DFT results

S2SeTeZn4 (space group Pm, #6), under biaxial strain of -0.8% in the (001) plane by HSE06 → conduction-band effective mass 0.18 mₑ
As4Ga6InP3 (space group R3m, #160) by r2SCAN → conduction-band effective mass 0.10 mₑ
Y3TaO7 (space group Cmcm), -3% biaxial strain in the (010) plane by r2SCAN (remark: doubtful) → conduction-band effective mass 1.27 mₑ
Nb2MoO8 (space group Cmm2) by WC → conduction-band effective mass 1.15 mₑ
Br3OV (space group Aem2, #39) by HSE06+D3 (remark: doubtful) → conduction-band effective mass 4.07 mₑ
KN3O6Zn (space group R3, #146) by PBEsol (remark: doubtful) → conduction-band effective mass 4.04 mₑ
Al3BN6Sc2 (space group R3, #146) by HSE06 (remark: doubtful) → conduction-band effective mass 1.94 mₑ
Li4TiS4 (lithium titanium sulfide) (space group I-42m, #121) by r2SCAN → conduction-band effective mass 1.21 mₑ
CsTiSe2 (cesium titanium selenide) (space group C2/c, #15), under biaxial strain of -3% in the (100) plane by HSE06 → conduction-band effective mass 1.74 mₑ
CaP2Se3SrTe3 (space group P1, #1) by rev-vdW-DF2 → conduction-band effective mass 0.60 mₑ
Rb2MnI4 (rubidium manganese iodide) (space group I4/mmm, #139) by AK13 (remark: not the ground state) → conduction-band effective mass 1.35 mₑ
BaSrHfS4 (barium strontium hafnium sulfide) (space group Cmcm, #63) by rev-vdW-DF2 (remark: doubtful) → conduction-band effective mass 0.25 mₑ
C3H3BrN2S3 (space group P21/m), -1.5% biaxial strain in the (001) plane, other dimensions held by r2SCAN+D3(BJ) (remark: doubtful) → conduction-band effective mass 3.39 mₑ
Al2Se3 (aluminum selenide) (space group Imm2, #44) by TASK → conduction-band effective mass 0.37 mₑ
ZrS3 (zirconium sulfide) (space group Cmcm, #63), at p = 1.5 GPa by optB86b-vdW → conduction-band effective mass 0.75 mₑ
HfSnS4 (hafnium tin sulfide) (space group P-3m1, #164) by r2SCAN+D3(BJ) → conduction-band effective mass 0.55 mₑ
CdP2 (space group Pna21) by PBEsol → conduction-band effective mass 0.50 mₑ
AgHgIS (space group Pmma, #51) by LMBJ → conduction-band effective mass 0.37 mₑ
Rb3AlF6 (rubidium aluminum fluoride) (space group I4/mmm, #139), lattice parameters set to Cs3AlF6 values by vdW-DF-cx → conduction-band effective mass 0.52 mₑ
Br4GeLa4Si (space group P2/m, #10), applied [100]–[010] shear of +3.6% by r2SCAN+D3(BJ) (remark: doubtful) → conduction-band effective mass 0.36 mₑ
HfTiNi2Si2 (hafnium titanium nickel silicide) (space group R3m, #160) by LDA → conduction-band effective mass 0.74 mₑ
NiAs-type BaO (space group P63/mmc, #194), under biaxial strain of -1% in the (10-10) plane by LDA (remark: doubtful) → conduction-band effective mass 0.49 mₑ [expt.: unstrained BaO (phase not stated): electron mass = 0.86 m_e (500 to 700 K, polaron, Hall mobility)]
MgZn6Te7 (magnesium zinc telluride) (space group R3m, #160) by MS0 → conduction-band effective mass 0.11 mₑ
Cd3SSe6Zn4 (space group Cm, #8) by PBEsol → conduction-band effective mass 0.08 mₑ